First-principles data

According to LAK, 1T-NbSe₂ (remark: doubtful: it includes the strain energy of another functional's geometry) has a ΔE relative to 2H of 40.38 meV/atom. According to MACE-MPA-0 (machine-learned potential), InZrSc₅Sn in Amm2 has a bulk modulus B of 65 GPa.